Calculated properties

Crystal	Space group	System	Theory	Average Mössbauer isomer shift (IS) referenced to InSb [mm/s]
Ba2Pd3AgSb4	P-4m2, No. 115	121Sb Mössbauer effect	r²SCAN+rVV10	0.10
LaZn2Sb2	Cmcm, No. 63	121Sb Mössbauer effect	r2SCAN	-0.26
U3CrSb5	P6_3/mcm, No. 193	121Sb Mössbauer effect	r2SCAN	0.56
La8BiSb5	I-4, No. 82	121Sb Mössbauer effect	r²SCAN+rVV10	1.29
Y6Sb5Te	C2/m	121Sb Mössbauer spectrum	r²SCAN+rVV10	1.58
Am8Sb3O8	C2/m, No. 12	121Sb Mössbauer effect	r2SCAN	0.12
Sb4O5F2	P21/c	121Sb Mössbauer spectrum	r²SCAN+rVV10	-3.90
Eu3Sb5O12	I-43m, No. 217	121Sb Mössbauer effect	r2SCAN	-2.84
AgSb2TeSe3	R-3m, No. 166	121Sb Mössbauer effect	r²SCAN+rVV10	-6.19
PrAgSb2	P4/nmm, No. 129	121Sb Mössbauer effect	r²SCAN+rVV10	-0.06
MnRuSb6	C2/m, No. 12	121Sb Mössbauer effect	r²SCAN+rVV10	-0.57
Ca2Ni4InSb3	P-4m2, No. 115	121Sb Mössbauer effect	r2SCAN	1.90
Mn2CuSb3	P-4m2, No. 115	121Sb Mössbauer effect	r2SCAN	-0.98
BiSb3	Pmm2	121Sb Mössbauer spectrum	r²SCAN+rVV10	-2.49
Ba3Au4Sb4	Immm, No. 71	121Sb Mössbauer effect	r²SCAN+rVV10	-0.60
Sr5Mg2Sb5F	Cmcm, No. 63	121Sb Mössbauer effect	r²SCAN+rVV10	1.16
Sr2Cu3AuSb4	P-4m2, No. 115	121Sb Mössbauer effect	r2SCAN	0.12
Ti2CoIrSb2	Pm, No. 6	121Sb Mössbauer effect	r2SCAN	2.94
Mg2NbPt3Sb3	Cc, No. 9	121Sb Mössbauer effect	r2SCAN	1.90
CaSb3	P-1	121Sb Mössbauer spectrum	r²SCAN+rVV10	-1.23
LaRhIrSb2	P4/nmm, No. 129	121Sb Mössbauer effect	r2SCAN	2.18
Ba2Pd4SnSb3	P-4m2	121Sb Mössbauer spectrum	r2SCAN	0.65
Sr2Pd2Sb3	Cmcm, No. 63	121Sb Mössbauer effect	r²SCAN+rVV10	0.07
Nd3Pd6Sb5	Pmmn, No. 59	121Sb Mössbauer effect	r2SCAN	1.33
La2Ni4AgSb3	P-4m2	121Sb Mössbauer spectrum	r2SCAN	2.11
RuAuSb6	C2/m, No. 12	121Sb Mössbauer effect	r²SCAN+rVV10	-1.06
LaNbRh2Sb2	Pmn2_1, No. 31	121Sb Mössbauer effect	r2SCAN	1.79
Sb2SeSI2	Pm, No. 6	121Sb Mössbauer effect	r²SCAN+rVV10	-6.30
Sb4Te2S	R-3m	121Sb Mössbauer spectrum	r²SCAN+rVV10	-4.70
Sb4Te2Se	R-3m, No. 166	121Sb Mössbauer effect	r²SCAN+rVV10	-4.59
β-cesium monoantimonide	-	121Sb Mössbauer effect	r²SCAN+rVV10	-0.48
VSb3(PO4)4	Pm, No. 6	121Sb Mössbauer effect	r2SCAN	-8.60